Computed values

When an isolated sheet of MoWS4 (ε_biax = -1.5% in plane) is calculated with HSEsol, the ionization potential (IP) is 6.20 eV. We ran PBEsol0 on BaCaF2Br2 (R3m) and found that its calculated smallest direct gap is 6.652 eV. When ZnPbSTe (#123) (under 1.5 GPa) is calculated with r2SCAN, the unit-cell parameter a is 4.031 Å, the unit-cell edge length c is 6.158 Å, the volumetric mass density is 7.172 g/cm^3, the nearest-neighbor distance averaged over all atoms is 2.851 Å, the shortest Te nearest-neighbour distance is 2.851 Å and the maximum first-shell bond length around tellurium is 3.079 Å. When Ga5In3N8 (#156) is calculated with PET-OMAD-S+D3(BJ) (machine-learned potential), the incompressibility is 162 GPa. We ran MACE-MPA-0+D3(BJ) (machine-learned potential) on BaSrOS (P4/mmm) (remark: without LO-TO splitting) and found that its highest Γ-point phonon frequency is 228 cm⁻¹. When Ga7NiPr2 (#99) is calculated with PBE, the unit-cell parameter a is 4.327 Å and the unit-cell edge length c is 10.46 Å. When Zr2CuLaO6 (#123) is calculated with PBE, the volumetric mass density is 5.714 g/cm^3, the nearest-neighbor distance averaged over all atoms is 2.220 Å, the unit-cell parameter a is 4.073 Å, the unit-cell edge length c is 8.423 Å and the average Zr-site bond length (6 nearest neighbors) is 2.079 Å. We ran optB88-vdW on ReSTe (#160) and found that its DOS within ~0.2 eV of EF is 0.925 states/eV per atom, its Fermi-surface average of vF is 2.497 10⁵ m/s, its modulus of rigidity (Hill average) is 19.91 GPa, its VRH-averaged elastic modulus E is 52.18 GPa, its elastic modulus C11 is 83.56 GPa and its elastic modulus C12 is 26.18 GPa. We ran revPBE+D3(BJ) on Al6N3PAs2 (Cm) (-1.5% uniaxial strain along [001]) and found that its calculated smallest direct gap is 0.412 eV. When an isolated sheet of AlCuPBr (ε_biax = +1% in plane) is calculated with LDA (remark: doubtful), the work function is 4.65 eV. When an isolated sheet of Al4Se3S is calculated with PBEsol, the calculated smallest direct gap is 2.006 eV. When TaLi2SbO6 (#146) is calculated with vdW-DF-cx, the conduction-band effective mass is 0.68 mₑ.